First-principles data

Q: What does DFT-r2SCAN give for monoclinic Au2(Se2O5)(SeO3)2 [C2/c]?
A: The optical dielectric constant is 4.30, the ionic dielectric constant ε_ion is 3.04, the refractive index n is 2.07, the birefringence δ is 0.362, the sub-bandgap reflectance is 0.122 and the electronic polarisability is 32.6 Å³ per formula unit.

Q: What does r2SCAN+U and HSE06 give for monoclinic SrMn4O8 [C2/m]?
A: The optical dielectric constant is 4.21, the ionic dielectric constant ε_ion is 5.91, the refractive index n is 2.05, the birefringence δ is 0.691, the sub-bandgap reflectance is 0.119 and the electronic polarisability is 22.4 Å³ per formula unit.

Q: What does DFT-HSE06 give for paradamite (Zn2(AsO4)(OH))?
A: The optical dielectric constant is 3.00, the refractive index n is 1.73, the birefringence δ is 0.059, the sub-bandgap reflectance is 0.072 and the electronic polarisability is 9.90 Å³ per formula unit.
When it is measured, the refractive index is 1.771 (paradamite, at 589 nm). When Zn2(AsO4)(OH) (adamite, Pnnm) is measured, the size of the birefringence is 0.049 (at 589 nm).

Q: What does r2SCAN and r2SCAN+rVV10 give for monoclinic AsP5 [Cm]?
A: The optical dielectric constant is 11.9, the ionic dielectric constant ε_ion is 0.24, the refractive index n is 3.44, the birefringence δ is 0.788, the sub-bandgap reflectance is 0.302 and the electronic polarisability is 23.3 Å³ per formula unit.

Q: What does DFT-r2SCAN give for BeSnP2 [I-42d]?
A: The optical dielectric constant is 9.81, the ionic dielectric constant ε_ion is 1.95, the refractive index n is 3.13, the birefringence δ is 0.091, the sub-bandgap reflectance is 0.266 and the electronic polarisability is 14.2 Å³ per formula unit.

Task: estimate the DFT-r2SCAN result for orthorhombic LiNb3O8 [Cmcm].
Answer: optical dielectric constant 3.88, ionic dielectric constant ε_ion 12.0, refractive index n 1.97, birefringence δ 0.239, sub-bandgap reflectance 0.107 and electronic polarisability 20.3 Å³ per formula unit

Q: What does DFT-HSE06 give for monoclinic Sr8RhSi2O14 [C2]?
A: The optical dielectric constant is 3.46, the refractive index n is 1.86, the birefringence δ is 0.028, the sub-bandgap reflectance is 0.090 and the electronic polarisability is 39.1 Å³ per formula unit.

Task: estimate the DFT-HSE06 result for cubic Zn4B6O12Te [I-43m].
Answer: optical dielectric constant 3.39, refractive index n 1.84, birefringence δ 0.000, sub-bandgap reflectance 0.088 and electronic polarisability 24.6 Å³ per formula unit